Calculated properties

BKS (force field) gives β-quartz SiO2 a total energy with respect to the I41/amd structure of -219.2 meV/atom.